DFT results

According to ωB97M-V/SMD//B3LYP-D4 with no outer waters, [MoO₂(C₄H₄O₅)(OH)(H₂O)]− in water (distorted octahedral, singlet, ligand bound by 1 alcohol O and 1 carboxyl O, protonated at carboxyl O; ligand, in any protonation state: L-malate) has a Wiberg bond order from Mo to the ligand's alcohol O of 0.69, a Wiberg bond index (WBI) for Mo–O(carboxyl) of 0.31, a lowest Wiberg bond index (WBI) among the molybdenum–oxo bonds of 1.64, a highest Mo–oxo Wiberg bond order of 1.69, a bond order between molybdenum and coordinated OH⁻ from Wiberg analysis of 0.72 and a Mo–OH2 Wiberg bond index of 0.15.